Mg2AgAl in Cmcm, (221) surface by r2SCAN meta-GGA -> γ_surf 0.92 J m⁻²
silicon(IV) fluoride (SiF4) in I-43m, #217, (100) face by r2SCAN+rVV10 -> γ_surf 0.13 J m⁻²
Ti3Ru in Immm, (013) surface by r2SCAN meta-GGA -> γ_surf 2.28 J m⁻²
(110) MoPt2-type WPt2 surface by r2SCAN meta-GGA -> γ_surf 2.21 J m⁻²
(11-21) intermetallic BaPd3Cu2 surface in P6/mmm, #191 by r2SCAN+rVV10 -> γ_surf 1.49 J m⁻²
VTe2I2 in C2/m, (110) surface by r2SCAN+D4 -> γ_surf 0.13 J m⁻²
rubidium scandium oxide RbScO2 in P63/mmc, #194, (10-10) face by r2SCAN meta-GGA -> γ_surf 0.70 J m⁻²
tantalum iridium silicide TaIrSi in Pnma, #62, (210) face by r2SCAN meta-GGA -> γ_surf 2.47 J m⁻²
titanium niobium tin carbide Ti3NbSn2C2 in P3m1, #156, (10-11) face by r2SCAN+rVV10 -> γ_surf 1.99 J m⁻²
magnesium cadmium tin phosphide MgCdSn2P4 in I-4, #82, (103) face by r2SCAN+rVV10 (remark: may be polar) -> γ_surf 0.96 J m⁻²
(2-10) La7 N16 O8 Sb1 Ta8 surface in P1, #1 by r2SCAN meta-GGA -> γ_surf 1.46 J m⁻²
(101) cristobalite-type phosphoryl nitride surface in I212121, #24 by r2SCAN meta-GGA -> γ_surf 1.26 J m⁻²
(111) B3 O6 Sb1 surface in C2, #5 by r2SCAN meta-GGA -> γ_surf 0.64 J m⁻²
HfVGe in I4/mmm, (112) surface by r2SCAN meta-GGA -> γ_surf 2.07 J m⁻²
thorium tantalum carbide ThTaC2 in Pnma, #62, (102) face by r2SCAN meta-GGA -> γ_surf 1.96 J m⁻²
(0001) intermetallic DyZnGa surface in P63/mmc, #194 by r2SCAN meta-GGA -> γ_surf 1.42 J m⁻²